Within r2SCAN+rVV10, the reaction OH(surface) + 1/2 F2(g) → F(surface) + 1/2 O2(g) + 1/2 H2(g) on hydroxylated rutile SnO2(110), with 4.7 terminal OH and 4.7 bridging OH per nm², after replacing 2.3 OH per nm² by F (simulation cell with a 1.29 nm² cross-section parallel to the surface) (remark: not checked against measurements; sensitive to the slab's thickness) is found to have an average reaction energy from zero to this coverage of -0.56 eV. the gas-phase dissociation GeH2Br2⁻ → GeHBr2⁻ + H was studied in ωB97M-V//ωB97X-D3(BJ) (remark: not checked against measurements), where its E$_{diss}$ at 0 K equals 1.41 eV. Within LAK + Boltzmann transport with a constant mean free path, LuPtSn (P$\bar{6}$2m) (r2SCAN-optimized geometry) (remark: not checked against measurements) is found to have a transverse orbital magnetoresistance Δρ/ρ at Bλ = 100 T nm (averaged over three axes) of 0.30 %, a transverse orbital magnetoresistance Δρ/ρ at Bλ = 1000 T nm (averaged over three axes) of 13 %, an ordinary (orbital) longitudinal magnetoresistance averaged over three axes at a field–mean-free-path product of 100 T nm of 0.10 % and an ordinary (orbital) longitudinal magnetoresistance averaged over three axes at a field–mean-free-path product of 1000 T nm of 3.4 %. N on O's site in amorphous In-Ga oxide (In:Ga = 1:2) (mean over sites) was studied in HSE06 (relaxed in HSE06) (remark: a learned potential made the glass; not checked against measurements, and a related check on crystals missed), where its U_eff equals -0.23 eV.